DFT-r2SCAN predicts that a nearest-neighbor In_Ga–F_N pair in α-GaN (in its lowest form at each charge) (remark: not checked against measurements) has a lowest principal value of the force dipole tensor at defect charge q = +2, Fermi level at the top of the valence band (positive when it dilates the crystal) of 12.1 eV, an intermediate principal component of the defect elastic dipole in charge state +2, Fermi energy at the valence-band maximum, positive for a defect that expands the host of 17.7 eV and a largest elastic dipole eigenvalue at charge +2, Fermi energy at the valence-band maximum (positive if the lattice expands) of 19.8 eV.
DD-r²SCAN gives a nearest-neighbor S_O–Ba_Hf pair in m-HfO2 (in its lowest form at each charge) (remark: not checked against measurements) a lowest principal value of the force dipole tensor at defect charge q = +2, Fermi level at the top of the valence band (positive when it dilates the crystal) of 19.0 eV, an intermediate principal component of the defect elastic dipole in charge state +2, Fermi energy at the valence-band maximum, positive for a defect that expands the host of 29.0 eV and a largest elastic dipole eigenvalue at charge +2, Fermi energy at the valence-band maximum (positive if the lattice expands) of 39.6 eV.
DD-r²SCAN predicts that a nearest-neighbor Mg_Ga–Al_Ga pair in monoclinic Ga2O3 (in its lowest form at each charge) (remark: not checked against measurements) has a lowest principal value of the force dipole tensor at defect charge q = -1, Fermi level at the top of the valence band (positive when it dilates the crystal) of -1.1 eV, an intermediate principal component of the defect elastic dipole in charge state -1, Fermi energy at the valence-band maximum, positive for a defect that expands the host of 0.0 eV and a largest elastic dipole eigenvalue at charge -1, Fermi energy at the valence-band maximum (positive if the lattice expands) of 0.3 eV.
DFT-r2SCAN predicts that a nearest-neighbor V_Si–C_Si pair in zinc-blende SiC (in its lowest form at each charge) (remark: the spin is unsure; not checked against measurements) has a lowest principal value of the force dipole tensor at defect charge q = -1, Fermi level at the top of the valence band (positive when it dilates the crystal) of -13.9 eV, an intermediate principal component of the defect elastic dipole in charge state -1, Fermi energy at the valence-band maximum, positive for a defect that expands the host of -11.5 eV and a largest elastic dipole eigenvalue at charge -1, Fermi energy at the valence-band maximum (positive if the lattice expands) of -5.5 eV.
HSEsol predicts that a nearest-neighbor H_i–Al_Ge pair in hexagonal GeO2 (in its lowest form at each charge) (remark: not checked against measurements) has an algebraically smallest eigenvalue of Pij, the elastic dipole tensor, in the 0 charge state (positive if the crystal expands) of -1.0 eV, a middle principal value of the elastic dipole tensor Pij at q = 0 (positive = expands the crystal) of 1.0 eV and a highest principal component of the elastic dipole tensor, P_max (charge state 0, positive for expansion of the host) of 3.3 eV.
DD-r²SCAN predicts that a nearest-neighbor H_i–Ag_Si pair in c-Si (in its lowest form at each charge) has a lowest principal value of the force dipole tensor at defect charge q = -1, Fermi level at the top of the valence band (positive when it dilates the crystal) of 0.4 eV, an intermediate principal component of the defect elastic dipole in charge state -1, Fermi energy at the valence-band maximum, positive for a defect that expands the host of 5.8 eV and a largest elastic dipole eigenvalue at charge -1, Fermi energy at the valence-band maximum (positive if the lattice expands) of 10.6 eV.
DFT-r2SCAN predicts that a nearest-neighbor V_O–B_Si pair in sinoite (Si2N2O) (in its lowest form at each charge) (remark: not checked against measurements) has a lowest principal value of the force dipole tensor at defect charge q = -1, Fermi level at the top of the valence band (positive when it dilates the crystal) of -5.1 eV, an intermediate principal component of the defect elastic dipole in charge state -1, Fermi energy at the valence-band maximum, positive for a defect that expands the host of -3.5 eV and a largest elastic dipole eigenvalue at charge -1, Fermi energy at the valence-band maximum (positive if the lattice expands) of 3.3 eV.
DFT-HSE06 predicts that a nearest-neighbor Li_Al–Li_Al pair in w-AlN (in its lowest form at each charge) (remark: the pair may not be bound; not checked against measurements) has a lowest principal value of the force dipole tensor at defect charge q = -3, Fermi level at the top of the valence band (positive when it dilates the crystal) of -11.0 eV, an intermediate principal component of the defect elastic dipole in charge state -3, Fermi energy at the valence-band maximum, positive for a defect that expands the host of 23.8 eV and a largest elastic dipole eigenvalue at charge -3, Fermi energy at the valence-band maximum (positive if the lattice expands) of 24.2 eV.
DFT-PBEsol gives N_i in theta-Al2O3 (C2/m) (in the lowest form on its migration path) (remark: not checked against measurements) a lowest principal value of the force dipole tensor at defect charge q = -1, Fermi level at the top of the valence band (positive when it dilates the crystal) of 5.2 eV, an intermediate principal component of the defect elastic dipole in charge state -1, Fermi energy at the valence-band maximum, positive for a defect that expands the host of 10.0 eV and a largest elastic dipole eigenvalue at charge -1, Fermi energy at the valence-band maximum (positive if the lattice expands) of 19.3 eV.
DFT-HSE06 gives Ga on As's site next to Si on As's site in zinc-blende GaAs (F-43m) (in its lowest form at each charge) (remark: the spin is unsure) an algebraically smallest eigenvalue of Pij, the elastic dipole tensor, in the 0 charge state (positive if the crystal expands) of -0.8 eV, a middle principal value of the elastic dipole tensor Pij at q = 0 (positive = expands the crystal) of 3.1 eV and a highest principal component of the elastic dipole tensor, P_max (charge state 0, positive for expansion of the host) of 8.2 eV.
DFT-HSE06 predicts that Si on Hf's site next to Ta on Hf's site in HfZrO4 (Pc) (an ordered alloy, in its lowest form at each charge) (remark: not checked against measurements) has a lowest principal value of the force dipole tensor at defect charge q = +1, Fermi level at the top of the valence band (positive when it dilates the crystal) of -15.1 eV, an intermediate principal component of the defect elastic dipole in charge state +1, Fermi energy at the valence-band maximum, positive for a defect that expands the host of -3.0 eV and a largest elastic dipole eigenvalue at charge +1, Fermi energy at the valence-band maximum (positive if the lattice expands) of 7.9 eV.
RPBE gives F_i in B1 TaC (in the lowest form on its migration path) (remark: not checked against measurements) a lowest eigenvalue of the elastic dipole tensor (positive for lattice expansion) of 16.3 eV, a P2, elastic dipole tensor eigenvalue with P1 ≤ P2 ≤ P3 (positive for expansion) of 28.8 eV and a highest principal component of the elastic dipole tensor, P_max (positive for expansion of the host) of 36.6 eV.
HSEsol predicts that a nearest-neighbor Zr_Y–Ca_Y pair in bixbyite Y2O3 (in its lowest form at each charge) (remark: the supercell may bias an open shell's anisotropy; not checked against measurements) has a lowest principal value of the force dipole tensor at defect charge q = +1, Fermi level at the top of the valence band (positive when it dilates the crystal) of -6.2 eV, an intermediate principal component of the defect elastic dipole in charge state +1, Fermi energy at the valence-band maximum, positive for a defect that expands the host of -3.2 eV and a largest elastic dipole eigenvalue at charge +1, Fermi energy at the valence-band maximum (positive if the lattice expands) of -2.3 eV.
DD-r²SCAN predicts that a nearest-neighbor Ge_La–F_O pair in hexagonal La2O3 (P-3m1) (in its lowest form at each charge) (remark: not checked against measurements) has an algebraically smallest eigenvalue of Pij, the elastic dipole tensor, in the 0 charge state (positive if the crystal expands) of -0.2 eV, a middle principal value of the elastic dipole tensor Pij at q = 0 (positive = expands the crystal) of 0.8 eV and a highest principal component of the elastic dipole tensor, P_max (charge state 0, positive for expansion of the host) of 5.4 eV.
DFT-r2SCAN gives interstitial Mn in cubic Sc2O3 (Ia-3) (in the lowest form on its migration path) (remark: a rival form or path lies close; the supercell may bias an open shell's anisotropy; not checked against measurements) a lowest principal value of the force dipole tensor at defect charge q = +3, Fermi level at the top of the valence band (positive when it dilates the crystal) of 7.0 eV, an intermediate principal component of the defect elastic dipole in charge state +3, Fermi energy at the valence-band maximum, positive for a defect that expands the host of 10.9 eV and a largest elastic dipole eigenvalue at charge +3, Fermi energy at the valence-band maximum (positive if the lattice expands) of 15.9 eV.
HSEsol predicts that a nearest-neighbor As_Si–Al_Si pair in α-quartz SiO2 (P3221) (in its lowest form at each charge) (remark: the pair may not be bound; not checked against measurements) has a lowest principal value of the force dipole tensor at defect charge q = -2, Fermi level at the top of the valence band (positive when it dilates the crystal) of -1.6 eV, an intermediate principal component of the defect elastic dipole in charge state -2, Fermi energy at the valence-band maximum, positive for a defect that expands the host of 2.9 eV and a largest elastic dipole eigenvalue at charge -2, Fermi energy at the valence-band maximum (positive if the lattice expands) of 14.3 eV.